DFT results

| Compound | Space group | Functional | Result |
|---|---|---|---|
| Ce₂CuGe₃ | P6̄m2, no. 187 | r2SCAN+rVV10 | elongation of the equilibrium shape 1; flatness of the equilibrium shape 1.07; mean surface energy of the equilibrium shape 1.15 J/m²; formation energy of a 5 nm particle -0.485 eV per atom; sphericity of the equilibrium shape 0.95 |
| SrCaGe | Pnma, no. 62 | G0W0 with spin-orbit coupling | theoretical band gap 1.01 eV |
| MnSnI4 | P2/c | r2SCAN+U+rVV10 | volume 37.6 Å³/atom |
| δ-uranyl oxide | - | r2SCAN+U | shear modulus 67 GPa; Young's modulus 176 GPa |
| CaLa₅Sn₃ | Pnma, no. 62 | r2SCAN meta-GGA | surface energy of the lowest termination of the easiest face 0.71 J/m² |
| defect chalcopyrite zinc indium telluride | - | a learned potential, on slabs that it relaxed and DFT didn't | mean surface energy of the equilibrium shape, from slabs that a learned potential relaxed and DFT didn't 0.56 J/m²; share of the equilibrium shape on its main form of face, from slabs that a learned potential relaxed and DFT didn't 38 %; flatness of the equilibrium shape, from slabs that a learned potential relaxed and DFT didn't 1; elongation of the equilibrium shape, from slabs that a learned potential relaxed and DFT didn't 1.06; sphericity of the equilibrium shape, from slabs that a learned potential relaxed and DFT didn't 0.95 |
| YPd4 | Imma | r2SCAN meta-GGA | theoretical band gap 0.00 eV |
| AgAl₅Te₈ | P4̄2m, no. 111 | r2SCAN+rVV10 | theoretical band gap 1.26 eV |